{"formula": "BaMg3Te4", "sg": "No. 194", "xc": "GGA-PBEsol", "Debye temperature from elastic wave velocities [K]": 236.4}
{"formula": "Cd3S2Te4Zn3", "sg": "No. 8", "case": "biaxially strained by +1.5% in the (001) plane", "xc": "Stillinger-Weber (force field)", "cell volume per atom [A^3/atom]": 28.4}
{"formula": "CaSe3Sn2", "sg": "No. 164", "xc": "MS0", "cell volume per atom [A^3/atom]": 27.4}
{"formula": "lanthanum nitride (LaN)", "sg": "No. 194", "xc": "PET-MAD-S 1.6 (machine-learned potential)", "remark": "doubtful", "total energy per atom referenced to the wurtzite (B4) structure [meV atom⁻¹]": 224.0}
{"formula": "Bi3Cs3S5Se", "sg": "No. 8", "xc": "GGA-PBEsol", "ΔHf [eV per atom]": -0.81}
{"formula": "AgF", "sg": "I4/mmm", "case": "on the lattice of HgF", "xc": "r²SCAN+rVV10", "remark": "without LO-TO splitting", "ω_max(Γ) [cm-1]": 213}
{"formula": "Mo3Nb2Zr", "sg": "No. 123", "case": "at the lattice parameters of TiNb2Mo3", "xc": "rev-vdW-DF2", "DOS within ~0.2 eV of EF [states/eV per atom]": 0.916}
{"formula": "Sc2IrCu", "sg": "Fm-3m", "xc": "HSE06 hybrid DFT", "DOS within ~0.2 eV of EF [states/eV per atom]": 0.402, "average Fermi velocity [10⁵ m/s]": 6.406}
{"formula": "barium disilicide (BaSi2)", "sg": "No. 191", "xc": "vdW-DF-C09", "DOS within ~0.2 eV of EF [states/eV per atom]": 0.611, "average Fermi velocity [10⁵ m/s]": 5.416, "relative energy vs. the P-3m1 polymorph [meV atom⁻¹]": 30.79}
{"formula": "AlAs4In5P2", "sg": "No. 146", "xc": "MACE-MPA-0 (machine-learned potential)", "elastic modulus C44 [GPa]": 22.86, "maximum phonon frequency at Γ (simulation cell) [cm-1]": 362.0, "νH": 0.313, "empirical-model Hv [GPa]": 3.870, "longitudinal wave speed cL in a polycrystal [km/s]": 4.405, "polycrystalline shear wave velocity [km/s]": 2.298}
{"formula": "GeLi2RaSe4", "sg": "No. 121", "case": "biaxially strained by +1.6% in the (001) plane", "xc": "GGA-PBEsol", "energy relative to the unstrained structure [meV atom⁻¹]": 2.731, "average in-plane stress (σxx + σyy)/2 (tensile > 0) [GPa]": 1.043}
{"formula": "CdAl2GeSbAs3", "sg": "Cm", "xc": "OFR2", "cell volume per atom [A^3/atom]": 25.1}
{"formula": "NiAs-type beryllium sulfide", "xc": "r²SCAN+D3(BJ)", "calculated band gap [eV]": 1.79, "lab value": "BeS (F-43m): band gap = 5.5 eV"}
{"formula": "Br2Se2Zr", "sg": "No. 12", "case": "-3.6% biaxial strain in (001), no Poisson relaxation", "xc": "r²SCAN+D3(BJ)", "remark": "without LO-TO splitting", "ω_max(Γ) [cm-1]": 328}
{"formula": "Li2MgSnTe4", "sg": "No. 82", "case": "under an applied pressure of 3 GPa", "xc": "WC", "calculated band gap [eV]": 1.05}
{"formula": "CdCu2GeS2Se2", "sg": "No. 42", "case": "-3.6% biaxial strain in (001), no Poisson relaxation", "xc": "CAM-B3LYP", "lowest zone-center optical phonon frequency (negative if imaginary) [cm-1]": 56.10}
{"formula": "Pb3Si3Sn2", "sg": "No. 35", "xc": "DFT-LDA", "remark": "without LO-TO splitting", "ω_max(Γ) [cm-1]": 384}
{"formula": "BeHg3Se2Te2", "sg": "No. 160", "xc": "optPBE-vdW", "cell volume per atom [A^3/atom]": 30.7}
{"formula": "HfGeN2O", "sg": "I4mm", "xc": "GGA-PBEsol", "elastic modulus C44 [GPa]": 16.84, "νH": 0.393}
{"formula": "CSi3", "sg": "No. 31", "case": "biaxially strained by -0.5% in the (100) plane", "xc": "Tersoff (force field)", "energy relative to the unstrained structure [meV atom⁻¹]": 0.753, "average in-plane stress (σxx + σyy)/2 (tensile > 0) [GPa]": -1.691}
{"formula": "Ge3SiTa4Ti4", "sg": "No. 38", "xc": "r2SCAN meta-GGA", "ΔHf [eV per atom]": -0.53}
{"formula": "Ag4Cl3I", "sg": "No. 221", "xc": "r2SCAN meta-GGA", "ΔHf [eV per atom]": -0.54}
{"formula": "AgCl5K4", "sg": "No. 166", "xc": "HSE06 hybrid DFT", "remark": "without LO-TO splitting", "ω_max(Γ) [cm-1]": 204}
{"formula": "Hg3MgSeTe3", "sg": "No. 160", "case": "biaxially strained by +0.8% in the (0001) plane", "xc": "r2SCAN meta-GGA", "remark": "without LO-TO splitting", "ω_max(Γ) [cm-1]": 254}